{"formula": "RhSi", "sg": "P2₁3, no. 198", "case": "freestanding 0.81 nm (111) film, 12-atomic-layer slab, asymmetrically terminated, top ending in Rh and truncated 0.81 Å above the next Si layer, 300 K, J ∥ [101̄]", "xc": "PBEsol + non-self-consistent spin-orbit coupling on rescaled r2SCAN geometries", "remark": "not checked against measurements; very sensitive to the Fermi level", "ballistic conductance per width (Fermi level shifted by -0.2 eV) [G₀/nm]": 2.64, "ballistic conductance per width (Fermi level shifted by -0.1 eV) [G₀/nm]": 3.55, "ballistic conductance per width (Fermi level shifted by +0.1 eV) [G₀/nm]": 1.15, "ballistic conductance per width (Fermi level shifted by +0.2 eV) [G₀/nm]": 0.120}